Computed values

Q: What does harmonic transition-state theory on r2SCAN+rVV10//rev-vdW-DF2 give for the Mo(111) surface reaction step Al(CH3)2(s) + MoCl5(s) → Al(CH3)2Cl(s) + MoCl4(s), with (s) denoting an adsorbed surface species (remark: the same calculation in rev-vdW-DF2 missed its lab check on barriers; a lower minimum lies just before the saddle; no saddle was found on the path; further bonds break past the saddle)?
A: The log10 of the forward rate constant in s⁻¹ (200 °C, per site at unit coverages) is 13.0, the log10 of the forward rate constant in s⁻¹ (300 °C, per site at unit coverages) is 13.1 and the log10 of the forward rate constant in s⁻¹ (400 °C, per site at unit coverages) is 13.1.

Task: estimate the harmonic transition-state theory on RPBE//rev-vdW-DF2 result for the reaction Rh(acac)(cod)* → Rh(CH3C(O)CHC(CH2)O)(cod)* + H* on Rh(111) (acac: acetylacetonate, cod: 1,5-cyclooctadiene) (remark: the reactant is unbound in this method, so this means little).
Answer: log10 of the forward rate constant in s⁻¹ (200 °C) 8.3, log10 of the forward rate constant in s⁻¹ (300 °C) 9.1 and log10 of the forward rate constant in s⁻¹ (400 °C) 9.7

Task: estimate the harmonic transition-state theory on rev-vdW-DF2 result for the reaction CH3C(C)CHC(CH3)CO* → CH3C(C)CHCCH3* + CO* on Ru(0001) (remark: this method missed its lab check on barriers).
Answer: log10 of the forward rate constant in s⁻¹ (200 °C) 3.0, log10 of the forward rate constant in s⁻¹ (300 °C) 4.8, log10 of the forward rate constant in s⁻¹ (400 °C) 6.2 and log10 of the backward rate constant in s⁻¹ (300 °C, per site at unit coverages) 1.0

Task: estimate the harmonic transition-state theory on RPBE//rev-vdW-DF2 result for the process Al(Me-amd)(CH3)2_ad → Al(Me-amd)(CH3)_ad + CH3_ad on the Al/Sc-terminated Al3Sc(111) slab (Me-amd: N,N'-dimethylacetamidinate) (remark: the reactant is unbound in this method, so this means little).
Answer: log10 of the forward rate constant in s⁻¹ (200 °C) 8.7, log10 of the forward rate constant in s⁻¹ (300 °C) 9.6 and log10 of the forward rate constant in s⁻¹ (400 °C) 10.2

Task: estimate the harmonic transition-state theory on RPBE//rev-vdW-DF2 result for oxygen transfer to the surface (MoOBr* → MoBr* + O*) on tetragonal MoSi2(112) with Si termination and an initial O adatom density of 12.1 nm⁻² (surface cell area 1.24 nm²) (remark: the surface itself rearranges; the layer rearranges into a higher form than its reference, and a lower one may exist; the layer has a lower arrangement that the search missed; the barrier may be too high, as the path starts above the reactants' lowest state; may include a further rebuilding of the surface; may be too fast, as any rise to the separated fragments isn't counted).
Answer: log10 of the forward rate constant in s⁻¹ (200 °C) -12.7, log10 of the forward rate constant in s⁻¹ (300 °C) -8.2 and log10 of the forward rate constant in s⁻¹ (400 °C) -5.1

Q: What does harmonic transition-state theory on optB88-vdW//rev-vdW-DF2 give for scission of TiF2* into TiF* and F* on γ-TiAl(110) terminated by Al (remark: the same calculation in rev-vdW-DF2 missed its lab check on barriers)?
A: The log10 of the forward rate constant in s⁻¹ (200 °C) is 1.1, the log10 of the forward rate constant in s⁻¹ (300 °C) is 3.2, the log10 of the forward rate constant in s⁻¹ (400 °C) is 4.6 and the log10 of the backward rate constant in s⁻¹ (300 °C, per site at unit coverages) is 9.6.

Task: estimate the harmonic transition-state theory on rev-vdW-DF2 result for breakdown of CH2C(CH2)NC already adsorbed on Ni/Si-terminated NiSi(111) into CH2CCH2* and CN* (remark: this method missed its lab check on barriers).
Answer: log10 of the forward rate constant in s⁻¹ (200 °C) 5.0, log10 of the forward rate constant in s⁻¹ (300 °C) 6.5, log10 of the forward rate constant in s⁻¹ (400 °C) 7.6 and log10 of the backward rate constant in s⁻¹ (300 °C, per site at unit coverages) 2.4

Task: estimate the harmonic transition-state theory on rev-vdW-DF2 result for the conversion of adsorbed IrCl(CO)3 and adsorbed AlCl2 into adsorbed Ir(CO)3 and adsorbed AlCl3 on Al/Ir-terminated IrAl(110) (remark: this method missed its lab check on barriers; only an estimate, as no saddle converged).
Answer: log10 of the forward rate constant in s⁻¹ (200 °C, per site at unit coverages) 12.8, log10 of the forward rate constant in s⁻¹ (300 °C, per site at unit coverages) 12.9, log10 of the forward rate constant in s⁻¹ (400 °C, per site at unit coverages) 13.0 and log10 of the backward rate constant in s⁻¹ (300 °C, per site at unit coverages) 7.5